{"formula": "pristine Mo(110) slab", "case": "band of the W-C stretch of C bonded to three Mo, O and W (one mode per cell) at the reacting site after the step W(CO)6 → W(CO)5* + CO*, simulation cell of 1.1 nm²", "xc": "rev-vdW-DF2", "remark": "such values missed their lab check in r2SCAN+rVV10; the product may have lower forms", "harmonic wavenumber [cm-1]": 381}
{"formula": "non-crystalline In-Zn oxide of metal composition In:Zn = 2:1", "case": "O atom (bonded to 3 In and 1 Zn; 3.67 Å from the defect) at interstitial H (charge +1; as a hydroxyl; nearest metals Zn at 2.4 Å, In at 2.8 Å, In at 2.8 Å, In at 2.9 Å and In at 3.2 Å)", "xc": "HSE06 on r²SCAN geometries", "remark": "such values missed their lab check; a learned potential made the glass", "quadrupole coupling C_Q of ¹⁷O [MHz]": 2.30}
{"formula": "Ni(CO)2 adsorbed on Si-terminated NiSi2(111) precovered with 15.6 Ni per nm²", "case": "1.15 nm² cell", "xc": "RPBE//rev-vdW-DF2", "remark": "the same calculation in rev-vdW-DF2 missed its lab check on clean surfaces", "formation energy (against Ni(s), CH4(g), H2O(g) and H2(g)) [eV]": 3.02, "change in adsorption energy from the clean surface (positive if weaker) [eV]": -0.39}
{"formula": "4H-SiC", "case": "F_i-Vac_Si pair, at the k site of Si, total magnetic moment 2 μ_B for q = -1 and 1 μ_B for q = -2", "xc": "DD-r²SCAN + one-dimensional multiphonon theory with HSE06 coupling", "remark": "the spin is unsure; from an extrapolated curve; such values missed their lab check badly, and real capture can be far faster", "direct multiphonon capture cross-section at 300 K (electron capture at charge -1) [cm²]": 1.8e-18}
{"formula": "gaseous InCl2(hfac)", "case": "name: dichloro(hexafluoroacetylacetonato)indium", "xc": "G0W0@ωB97X-D3(BJ)//ωB97X-D3(BJ)", "remark": "not checked against measurements", "binding energy of occupied level 14 (counted from the highest, with levels of like energy grouped) [eV]": 17.4, "binding energy of occupied level 15 (counted from the highest, with levels of like energy grouped) [eV]": 17.5, "binding energy of occupied level 16 (counted from the highest, with levels of like energy grouped) [eV]": 17.5, "binding energy of occupied level 17 (counted from the highest, with levels of like energy grouped) [eV]": 18.0, "binding energy of occupied level 18 (counted from the highest, with levels of like energy grouped) [eV]": 19.3, "binding energy of occupied level 19 (counted from the highest, with levels of like energy grouped) [eV]": 19.5}
{"formula": "α-cristobalite SiO2(101) surface with 4.9 single silanol groups per nm²", "case": "loss peak (mostly the antisymmetric deformation of CH3 bonded to Si) in the infrared difference spectrum (after less before, reacting groups only, field normal to the surface, 20 cm-1 line width) of the step O-SiMe3* + InMe3 → O-InMe2* + SiMe4 (earlier: SiMe3(NMe2) binds at O-H and loses NMe2 as HNMe2), simulation cell of 1.6 nm²", "xc": "r²SCAN+rVV10", "remark": "not checked against measurements; the product may have lower forms", "infrared intensity lost (per cell, as that of one line of the same height) [km/mol]": 6.6}
{"formula": "cluster of 6 Co atoms on the bare AlN(10-10) surface", "case": "most stable cluster geometry obtained, surface reaction not included", "xc": "r²SCAN+rVV10", "remark": "this method missed its lab check; a larger cell may hold a lower, longer shape; the flat form isn't level; the reference is hcp Co, though this method puts fcc lower", "energy per atom relative to the bulk metal [eV]": 1.31}
{"formula": "I elimination from adsorbed SiH2I2 to adsorbed SiH2I on Si-terminated Mo3Si(110) already carrying 5.9 I/nm²", "case": "A = 1.35 nm²", "xc": "harmonic transition-state theory on rev-vdW-DF2", "remark": "this method missed its lab check on clean surfaces' barriers; any barrier to entering the layer is left out; only an estimate, as no saddle converged", "log10 of the reaction probability per collision from the gas (300 °C, if the layer doesn't block it)": -16.1}
{"formula": "amorphous 3:1:1 indium-gallium-zinc oxide", "case": "O atom (of a hydroxyl; neighbours Zn at 1.97 Å (which has 4 O), In at 2.17 Å (6 O), In at 2.60 Å (6 O); H at 0.975 Å; 0.98 Å from the defect) at interstitial H (charge -1; as a hydroxyl; nearest metals Zn at 2.4 Å, In at 2.6 Å, Ga at 2.6 Å, In at 2.7 Å and In at 2.9 Å)", "xc": "r²SCAN ΔSCF", "remark": "a learned potential made the glass; metals trap two of the electrons, and in HSE06 such forms are almost never as stable as charge +1; includes a lasting rearrangement of the glass; without the cell's charged background, about 0.2 eV higher per unit of positive charge", "core-level O 1s binding-energy shift (relative to its element's mean in the defect-free film) [eV]": 1.23}
{"formula": "gaseous SiH", "case": "name: silylidyne radical", "xc": "G0W0@ωB97X-D3(BJ)//ωB97X-D3(BJ)", "remark": "not checked against measurements", "binding energy of occupied level 1 (counted from the highest, with levels of like energy grouped) [eV]": 8.0, "binding energy of occupied level 2 (counted from the highest, with levels of like energy grouped) [eV]": 10.2, "binding energy of occupied level 3 (counted from the highest, with levels of like energy grouped) [eV]": 10.7, "binding energy of occupied level 4 (counted from the highest, with levels of like energy grouped) [eV]": 15.9, "binding energy of occupied level 5 (counted from the highest, with levels of like energy grouped) [eV]": 16.6}
{"formula": "interstitial H near the Ge(001)/Al2O3 interface", "case": "2.2 Å into the Ge from interface 2, the lower (001) face of Ge against Al2O3, bonded to 1 O at charge +1, bonded to 1 Ge at charge -1", "xc": "HISS", "remark": "one site in one model; shallow levels aren't counted; its depth differs with its charge", "stable charge across the gap of Ge [e]": 1}
{"formula": "interstitial H in amorphous In-Ga-Sn-Zn oxide (In:Ga:Sn:Zn = 2:1:1:2)", "case": "Fermi level at the conduction band minimum, against ½H2", "xc": "HSE06 (relaxed in HSE06)", "remark": "a learned potential made the glass; not checked against measurements", "standard deviation over sites of the formation energy (charge +1) [eV]": 0.23, "standard deviation over sites of the formation energy (charge -1, counting only the hydride at -1) [eV]": 0.29}